Computed values

[r2SCAN+rVV10] LiTl2GeCl5 [Cmc2_1, no. 36]: volume = 26.2 Å3/atom
[r2SCAN+rVV10] SrSn6Bi2 intermetallic [C2/m, no. 12]: volume = 30.4 Å3/atom